Calculated properties

Calculations on NaGa4I5 [I4/m] with HSE06 hybrid DFT yield a computed minimum vertical gap between the valence and conduction bands of 2.22 eV, a computed electronic band gap Eg with SOC included of 2.17 eV and a computed direct band gap with SOC of 2.17 eV. With HSE06 hybrid DFT, we obtain for Na2ThTeO6 [R-3] a computed minimum vertical gap between the valence and conduction bands of 5.43 eV, a computed electronic band gap Eg with SOC included of 5.06 eV and a computed direct band gap with SOC of 5.44 eV. Calculations on Mg₂Mo₃O₈ [P6₃mc, no. 186] with GW (G0W0 from r2SCAN) yield a computed minimum vertical gap between the valence and conduction bands of 3.11 eV, a quasi-particle pole strength at the valence band top of 0.76, a quasi-particle pole strength at the conduction band bottom of 0.75, a computed electronic band gap Eg with SOC included of 3.11 eV and a computed direct band gap with SOC of 3.11 eV. Calculations on AcNiTcO₆ [P312, no. 149] with HSE06 hybrid DFT yield a computed minimum vertical gap between the valence and conduction bands of 1.29 eV and a computed electronic band gap Eg with SOC included of 1.26 eV. With HSE06 hybrid DFT, we obtain for delafossite LuAgO₂ a computed minimum vertical gap between the valence and conduction bands of 4.37 eV and a computed electronic band gap Eg with SOC included of 3.44 eV. With HSE06 hybrid DFT, we obtain for Ra₃CaTa₂O₉ [P3̄m1, no. 164] a computed minimum vertical gap between the valence and conduction bands of 5.01 eV, a computed electronic band gap Eg with SOC included of 4.84 eV and a computed direct band gap with SOC of 4.84 eV. Calculations on Ca₃Br₅Cl [Cmmm, no. 65] with HSE06 hybrid DFT yield a computed minimum vertical gap between the valence and conduction bands of 5.82 eV and a computed electronic band gap Eg with SOC included of 5.80 eV. With r2SCAN+rVV10, we obtain for PtAl₂Br₄Cl₄ [C2/m, no. 12] a computed minimum vertical gap between the valence and conduction bands of 2.16 eV and a computed electronic band gap Eg with SOC included of 1.93 eV. Calculations on C₁₀H₈CoN₁₄ [C2/c, no. 15] with HSE06 hybrid DFT yield a computed minimum vertical gap between the valence and conduction bands of 3.50 eV. Calculations on doubly ordered perovskite NaYNiWO₆ with HSE06 hybrid DFT yield a computed minimum vertical gap between the valence and conduction bands of 4.41 eV and a computed electronic band gap Eg with SOC included of 4.26 eV. With r2SCAN meta-GGA, we obtain for Li₂Ba₂CeO₅ [C2/m, no. 12] a computed minimum vertical gap between the valence and conduction bands of 2.53 eV. Calculations on Rb₂GeOTeSe [C2/m, no. 12] with r2SCAN+rVV10 yield a computed minimum vertical gap between the valence and conduction bands of 2.51 eV and a computed electronic band gap Eg with SOC included of 2.19 eV.